DFT results

Cs2AgCoCl6 in P-3m1, #164; PET-OMat-S (machine-learned potential); softest optical mode frequency at q = 0 (negative if unstable): 41.05 cm-1
AuHSe in P-1, #2; rev-vdW-DF2; softest optical mode frequency at q = 0 (negative if unstable): 82.27 cm-1
Mn2HgC in R-3m, #166; PET-OMat-S (machine-learned potential); softest optical mode frequency at q = 0 (negative if unstable): 69.92 cm-1
IrCo12Ga3 in P4/mmm, #123; SevenNet-0 (machine-learned potential); softest optical mode frequency at q = 0 (negative if unstable): 60.99 cm-1